Calculated properties

When Ca₃Pt₄Ga₄ (I4̄2m) is calculated with LAK, the density of states within about 0.4 eV of the Fermi level is 0.299 states/eV per atom.
We ran r2SCAN on a neutral Cl vacancy in Sr2CuO2Cl2 (I4/mmm) (35-atom cell) and found that its density of states within about 0.4 eV of the Fermi level is 0.096 states/eV per atom.
We ran WC on a neutral P vacancy in BaAlP2O8 (P-3m1) (36-atom cell) (remark: doubtful: the average over energy may be far from the value at the Fermi level itself, and can even change the other way) and found that its density of states within about 0.4 eV of the Fermi level is 0.484 states/eV per atom.
We ran r2SCAN on a neutral Sc interstitial in Sc5As4Se (I4/m) (30-atom cell) and found that its density of states within about 0.4 eV of the Fermi level is 0.429 states/eV per atom.